First-principles data

[PET-MAD-S 1.6 (machine-learned potential)] V2CO [P63/mmc]: lowest Γ-point phonon frequency excluding acoustic modes (imaginary reported as negative) = 93.10 cm⁻¹
[PBEsol] LiGeNO [Pmmn]: lowest Γ-point phonon frequency excluding acoustic modes (imaginary reported as negative) = 182.2 cm⁻¹
[r²SCAN] Pd5Ag2S [I4mm]: lowest Γ-point phonon frequency excluding acoustic modes (imaginary reported as negative) = 54.54 cm⁻¹
[PBEsol] ScAlBr6 [Fm-3m]: lowest Γ-point phonon frequency excluding acoustic modes (imaginary reported as negative) = -49.33 cm⁻¹, orientationally averaged electronic relative permittivity εr,∞ = 4.453, zero-frequency electronic refractive index (directional average) = 2.110, birefringence n∥ − n⊥ relative to the optic axis = 0.000
[PET-MAD-S 1.6 (machine-learned potential)] Na2CuSbS4 [I-42m]: lowest Γ-point phonon frequency excluding acoustic modes (imaginary reported as negative) = 75.05 cm⁻¹
[SevenNet-0 (machine-learned potential)] Mo12IrPt3 [Fm-3]: lowest Γ-point phonon frequency excluding acoustic modes (imaginary reported as negative) = 70.60 cm⁻¹
[SevenNet-0+D3(BJ) (machine-learned potential)] Li2MgCl2Br2 [Cmmm]: lowest Γ-point phonon frequency excluding acoustic modes (imaginary reported as negative) = 80.44 cm⁻¹
[MACE-MPA-0 (machine-learned potential)] TaRuFeTl [F-43m]: lowest Γ-point phonon frequency excluding acoustic modes (imaginary reported as negative) = 124.0 cm⁻¹
[PET-OMat-S (machine-learned potential)] ZrTa3Si3Ge [Pm]: lowest Γ-point phonon frequency excluding acoustic modes (imaginary reported as negative) = 102.6 cm⁻¹
[PET-OMat-S (machine-learned potential)] ScTaCoSi2 [C2/m]: lowest Γ-point phonon frequency excluding acoustic modes (imaginary reported as negative) = 92.69 cm⁻¹
[r2SCAN+D3(BJ)] AsSeCl [P21/m]: lowest Γ-point phonon frequency excluding acoustic modes (imaginary reported as negative) = 24.60 cm⁻¹, absorption edge at α = 10 μm⁻¹ = 2.373 eV, reflectance R at λ = 589 nm = 33.04 %, refractive index at a wavelength of 589 nm = 3.684, absorption index k at 589 nm = 0.259, refractive index at a wavelength of 193 nm = 0.833
[Stillinger-Weber (force field)] Cd5Hg3S7Te [Cm]: lowest Γ-point phonon frequency excluding acoustic modes (imaginary reported as negative) = 61.20 cm⁻¹
[PBEsol] CoPd4In [Cmmm]: lowest Γ-point phonon frequency excluding acoustic modes (imaginary reported as negative) = 123.5 cm⁻¹
[SevenNet-l3i5 (machine-learned potential)] Co2Ni2CuAl5 [P2/m]: lowest Γ-point phonon frequency excluding acoustic modes (imaginary reported as negative) = 95.82 cm⁻¹
[SevenNet-0 (machine-learned potential)] InGa3N2As2 [R3m]: lowest Γ-point phonon frequency excluding acoustic modes (imaginary reported as negative) = 23.00 cm⁻¹
[SevenNet-l3i5 (machine-learned potential)] Hf4Rh4Sb3As [P-43m]: lowest Γ-point phonon frequency excluding acoustic modes (imaginary reported as negative) = 81.49 cm⁻¹